Computed values

the (11-1) Sr2YSbO6 surface in P21/c, #14 was studied in r2SCAN, where its γ_surf equals 1.24 J/m². Within HSE06, SrH2Cl4 in Fdd2, #43 is found to have a calculated direct band gap of 7.01 eV. MAX-phase Ti2GaC was studied in the RPA on the bulk modulus (on r2SCAN's orbitals), where its bulk modulus K calculated within the RPA equals 148 GPa. Within r2SCAN, Co3Ga2Sb2 in Immm, #71 is found to have a volume per atom of 15.3 Å³ per atom.